Simulation summary

PET-MAD (a learned potential) run on a (10-13) grain boundary in Ru, second form, with its tight atom taken out, in a 2-fold cell finished: segregation energy per point defect = -0.829 eV, grain boundary energy = 1.43 J m⁻², excess volume per unit grain boundary area = 0.271 angstrom
PET-MAD (a learned potential) run on a (11-24) grain boundary in Ru with C in hole 2 finished: segregation energy per point defect = -0.928 eV, excess volume per unit grain boundary area = 0.500 angstrom
r²SCAN run on (10-13) grain boundary in Ru with S at interstitial sites 1 and 3 finished: segregation energy per point defect = -1.67 eV, grain boundary energy = -1.61 J m⁻², excess volume per unit grain boundary area = 1.25 angstrom, specific resistance AR = 0.7081 fΩ m²
PET-MAD (a learned potential) run on Σ11(332) GB in Cu with interstitial S at site 1 finished: segregation energy per point defect = 0.146 eV, grain boundary energy = 0.847 J m⁻², excess volume per unit grain boundary area = 0.657 angstrom
r²SCAN (relaxing) run on Σ5(310) Mo grain boundary with C at both interstitial site 2 and the loose substitutional site (2-fold supercell) finished: segregation energy per point defect = -0.342 eV, excess volume per unit grain boundary area = 0.718 angstrom
PET-MAD (a learned potential) run on Σ17(410) grain boundary in Mo, second form, with its roomy atom taken out and S for its tight atom finished: segregation energy per point defect = -1.50 eV, excess volume per unit grain boundary area = 0.843 angstrom
PET-MAD (a learned potential) run on (11-21) grain boundary in ruthenium doped interstitially with oxygen at position 3 finished: segregation energy per point defect = -0.595 eV, grain boundary energy = 0.227 J m⁻², excess volume per unit grain boundary area = 0.403 angstrom
PET-MAD (a learned potential) run on Σ5(210) GB in Cu with C substituted at the compressed site finished: segregation energy per point defect = -0.513 eV, grain boundary energy = 0.396 J m⁻², excess volume per unit grain boundary area = 0.529 angstrom
PET-MAD (a learned potential) run on Σ3(111) GB in Cu with a vacancy at its large-volume site, in a 2× supercell finished: segregation energy per point defect = -0.141 eV, excess volume per unit grain boundary area = 0.657 angstrom
r²SCAN run on Σ9(114) boundary in copper with oxygen segregated to interstitial site 1 finished: segregation energy per point defect = -0.718 eV, grain boundary energy = 0.308 J m⁻², excess volume per unit grain boundary area = 0.486 angstrom, specific resistance AR = 0.4194 fΩ m²
r²SCAN (relaxing) run on Σ11(332) GB in Mo with interstitial C at site 3 and substitutional C and O at the expanded and compressed sites, respectively finished: segregation energy per point defect = -0.735 eV, excess volume per unit grain boundary area = 1.48 angstrom, specific resistance AR = 1.682 fΩ m²
PET-OMATPES (a learned potential) run on a Σ9(221) grain boundary in Co with B in hole 1 finished: segregation energy per point defect = -2.01 eV, excess volume per unit grain boundary area = 0.359 angstrom